amorphous InGaZnO4 of low density (5.53 g/cm³), Zn atom (neighbours O at 1.89, 1.89 and 1.91 Å; nearest metal Ga at 2.99 Å; 2.59 Å from the defect) at an O vacancy (charge +2; the missing O was bonded to 2 In and 1 Zn; nearest metals In at 2.2 Å, In at 2.4 Å, Zn at 2.6 Å, Zn at 3.7 Å and Zn at 3.7 Å) by DFT (r2SCAN) (remark: not checked against measurements; a learned potential made the glass; without the cell's charged background, about 0.2 eV higher per unit of positive charge; with the core hole its sign may differ) -> Zn 1s BE shift (initial state only) vs. mean Zn BE of the defect-free film 0.79 eV, initial-state zinc 1s core-electron binding energy minus that of the same atom without the defect 1.11 eV